Calculated properties

When Y4BCl5 [C2/m] is calculated with r2SCAN+rVV10, the volume per atom is 24.1 Å3/atom.

When Zn4TeSe2S [I-4] is calculated with HSE06+D3, the computed electronic band gap is 2.42 eV.

We ran a hydrogen-like model (on r2SCAN's band mass) on S at the N position in MoN2 [P-6m2] (remark: a hydrogen-like estimate) and found that its donor ionization energy ΔED from the conduction band edge is 0.04 eV and its depth of the deepest CTL from the closest band edge is 0.04 eV.

We ran r2SCAN on KPt5 [P6/mmm] (remark: with spin-orbit coupling) and found that its formation energy with respect to competing phases is 41 meV per atom.

When A15 GaNb3 is calculated with RPBE (remark: −2.23 eV and −2.80 eV on other faces), the E_ads(N) from RPBE is -2.61 eV.

When the (121) surface of SrPt5Si2 [Immm] is calculated with r2SCAN, the electron work function is 4.35 eV.

When the (011) surface of Hf4AlC2 [Cmcm] is calculated with r2SCAN, the surface energy σ is 2.26 J/m^2.

When Bi2Pb4Te7 [R-3m] is calculated with HSE06, the computed minimum vertical gap between the valence and conduction bands is 0.98 eV and the computed Eg (with SOC) is 0.00 eV.